NiAuAl2 in P4/mmm
functional: DFT-r2SCAN
main component Vzz of the EFG tensor at Ni: 0.49 ×10²¹ V/m²
EFG asymmetry (Ni): 0.00
magnitude of e²qQ/h at the Ni site: 1.90 MHz
highest zero-field quadrupole resonance frequency of the Ni nuclei: 0.951 MHz
main component Vzz of the EFG tensor at Al: 0.47 ×10²¹ V/m²
EFG asymmetry (Al): 0.00

PdEu₂H₄ in Pnma
functional: DFT-r2SCAN
electron effective mass: 1.10 m_e

AgCeCsSe₃ in P2₁/m
functional: r2SCAN+rVV10
Bader partial charge averaged over Cs sites: 0.80 e
Bader partial charge averaged over Ag sites: 0.22 e
Bader partial charge averaged over Ce sites: 1.83 e
Bader partial charge averaged over Se sites: -0.95 e

ordered Ba₀.₅Sr₀.₅ZnSn₀.₅Si₀.₅ in P3m1
functional: DFT-HSE06
calculated energy gap: 0.00 eV

Fe₁₇Er₂C₃ in R3̄m
functional: DFT-r2SCAN
total magnetization excluding 4f moments: 41.82 μB per formula unit
magnetization μ₀M without 4f moments: 1.79 T
percent spin polarization at the Fermi level excluding 4f moments: 38

Cu₂RhNi₂ in C2/m
functional: DFT-r2SCAN
shortest Cu–Cu bond length: 2.49 Å
shortest Ni–Cu distance: 2.52 Å
shortest Ni–Rh distance: 2.53 Å

NiFe₃ in Pm3̄n
functional: DFT-r2SCAN
optical dielectric constant (real part, 633 nm): -7.3
absorptive part ε2 of the complex permittivity for 633 nm light: 25

Ni6GaGe in P4/mmm
functional: DFT-r2SCAN
Ni 3d partial density of states at the Fermi level per eV per Ni atom: 0.79
Ga 4s partial density of states at the Fermi level per eV per Ga atom: 0.067
Ga 4p partial density of states at the Fermi level per eV per Ga atom: 0.058
Ge 4s partial density of states at the Fermi level per eV per Ge atom: 0.011
Ge 4p partial density of states at the Fermi level per eV per Ge atom: 0.084

InICl₂ in C2/m
functional: DFT-HSE06
calculated energy gap: 3.37 eV

Y4CoGa12 in Im-3m
functional: DFT-r2SCAN
stiffness matrix element C11: 165 GPa
stiffness matrix element C12: 47.3 GPa
stiffness matrix element C44: 60.4 GPa

VNa₂F₅ in C2/c
functional: r2SCAN+U
electron density-of-states effective mass: 38 m_e
effective density of states in the conduction band at 300 K: 5.9e+21 cm^-3
ΔE to next CB (same spin): 1.22 eV
mdh*: 33 m_e
valence-band effective DOS at 300 K: 4.7e+21 cm^-3
energy separation to the next valence band of the same spin: 0.06 eV

AlNaRb₂As₂ in Ibam
functional: r2SCAN+rVV10
main component Vzz of the EFG tensor at As: -7.75 ×10²¹ V/m²
EFG asymmetry (As): 0.07
magnitude of e²qQ/h at the As site: 58.3 MHz
highest zero-field quadrupole resonance frequency of the As nuclei: 29.2 MHz

Ga₂SeS₂ in Cc
functional: DFT-r2SCAN
electron density-of-states effective mass: 0.26 m_e
effective density of states in the conduction band at 300 K: 3.3e+18 cm^-3
spacing of the two lowest CBs: 0.44 eV
hole effective mass: 1.2 m_e
mdh*: 2.1 m_e
valence-band effective DOS at 300 K: 7.8e+19 cm^-3

PtNiZnO₄ in Imma
functional: r2SCAN+U
hydrostatic pressure coefficient of the energy gap: 3.1 meV/GPa
calculated derivative of the band gap with respect to ln V: -0.55 eV
calculated logarithmic volume derivative of the minimum direct bandgap: -0.30 eV
log-log slope of magnetic moment versus volume: -0.02
K: 175 GPa

Y₄La₁₅Ca in P4/mmm
functional: DFT-r2SCAN
La 5d PDOS per atom integrated over occupied states: 2.3
occupied La 5d band center relative to the Fermi level: -0.96 eV
La 4f PDOS per atom integrated over occupied states: 0.1
occupied La 4f band center relative to the Fermi level: -0.67 eV
Y 4d PDOS per atom integrated over occupied states: 1.8
occupied Y 4d band center relative to the Fermi level: -0.88 eV

CuNi₂Sc₃ in P4/mmm
functional: DFT-r2SCAN
stiffness matrix element C11: 160 GPa
stiffness matrix element C12: 89.8 GPa
stiffness matrix element C13: 79.4 GPa
stiffness matrix element C33: 167 GPa
stiffness matrix element C44: 47.7 GPa
stiffness matrix element C66: 49.1 GPa

PaLiCS in R3̄m
functional: r2SCAN + SOC
valence-band spin splitting: 0.00 meV
linear spin-splitting coefficient for holes: 0.00 eV Å
SOC-induced conduction-band spin splitting: 0.00 meV
coefficient α of the linear-in-k spin splitting in the conduction band: 0.00 eV Å

HgGeWO₆ in P312
functional: DFT-r2SCAN
formation energy per atom: -1.65 eV atom⁻¹

PbSn3S6 in P21/m
functional: r2SCAN+rVV10
Pb 6s PDOS per atom integrated over occupied states: 1.9
occupied Pb 6s band center relative to the valence band maximum: -7.04 eV
Pb 6p PDOS per atom integrated over occupied states: 1.6
Sn 5s PDOS per atom integrated over occupied states: 1.4
occupied Sn 5s band center relative to the valence band maximum: -7.22 eV
Sn 5p PDOS per atom integrated over occupied states: 1.9

Ga₇PtLa₂ in P4̄m2
functional: DFT-r2SCAN
400–700 nm absorption cross section per volume of a sphere in water in the small-particle limit: 13 μm²/μm³
700–1350 nm absorption cross section per volume of a sphere in water in the small-particle limit: 3.8 μm²/μm³

Bi₃Gd₅ in Pnma
functional: r2SCAN+rVV10
Gd 5d PDOS per atom integrated over occupied states: 2.2
occupied Gd 5d band center relative to the Fermi level: -1.83 eV
Gd 4f PDOS per atom integrated over occupied states: 7.0
occupied Gd 4f band center relative to the Fermi level: -5.76 eV
Bi 6s PDOS per atom integrated over occupied states: 1.6
occupied Bi 6s band center relative to the Fermi level: -11.21 eV

Pt₃Co in Cmmm
functional: DFT-r2SCAN
stiffness matrix element C44: 126 GPa
stiffness matrix element C55: 75.9 GPa
stiffness matrix element C66: 121 GPa

AuAgMg₂ in Fm3̄m
functional: DFT-r2SCAN
formation energy per atom: -0.43 eV atom⁻¹

La₆Sb₃P₂Se in C2/m
functional: r2SCAN+rVV10
main component Vzz of the EFG tensor at P: -0.41 ×10²¹ V/m²
EFG asymmetry (P): 0.05
main component Vzz of the EFG tensor at Se: -1.91 ×10²¹ V/m²
EFG asymmetry (Se): 0.21